Calculated properties

According to DFT-r2SCAN, Cd4SSe2Te (P-4m2) (at a pressure of 4 GPa) (remark: without LO-TO splitting) has a highest Γ-point phonon frequency of 281 cm^-1.
At the PET-OMat-S (machine-learned potential) level, CdAuNaS2 (P3m1) shows an average volume per atom of 23.2 Å³ per atom.